[SevenNet-0 (machine-learned potential)] hexagonal TiFeIr6 [P-6m2, #187] (remark: not the ground state): K0 = 299 GPa
[HSE12s] SnMoS4, isolated sheet, +0.8% biaxial strain in its plane: calculated minimum direct energy gap = 0.262 eV
[PET-OMAD-S (machine-learned potential)] Pt5Si3 [Pbam]: lowest zone-center optical phonon frequency (negative if imaginary) = -29.14 cm⁻¹
[HISS] orthorhombic Mo2As2P [Amm2, #38] (remark: doubtful: it includes the strain energy of another functional's geometry): energy per atom referenced to the Imm2-ordered phase with 30% unlike pairs = -72.03 meV per atom
[DFT (r2SCAN)] cubic neptunium monosulfide [Fm-3m, #225]: net magnetic moment μ = 2.10 Bohr magnetons per atom
[DFT (LDA)] tetragonal Mn2NiZnC [P4/mmm, #123], spins parallel: cell volume per atom = 10.4 Å3/atom
[DFT (r2SCAN)] trigonal Zr6O2N [P-31m, #162]: density ρ = 6.756 g/cc, average nearest-neighbour interatomic distance = 2.292 angstrom, unit-cell parameter a = 5.699 angstrom, unit-cell edge length c = 5.184 angstrom, average distance from the O site to its 6 nearest neighbors = 2.315 angstrom
[DFT (PBEsol)] tetragonal NbCo3Si5 [I-4m2, #119] (remark: without LO-TO splitting): highest-frequency Γ mode without LO–TO splitting = 392 cm⁻¹
[r²SCAN-L] orthorhombic W2IrPt [Pmmm, #47]: formation enthalpy = -0.20 eV per atom
[DFT (PBEsol)] rhombohedral Cu8In3Sn [R3m, #160]: lowest zone-center optical phonon frequency (negative if imaginary) = 53.96 cm⁻¹
[HSEsol] tetragonal TiNbPb2As2 [P4mm, #99]: density of electronic states g(E) within roughly 0.2 eV on either side of the Fermi level = 0.259 states/eV per atom
[PBEsol+DMFT] trigonal TiSn3S2Se4Te2 [P3m1, #156]: maximum long-time d-shell magnetic moment in the paramagnetic phase = 0.090 μ_B, largest instantaneous d-shell moment m_inst = 1.527 μ_B, quasi-particle mass in units of the bare band mass = 1.027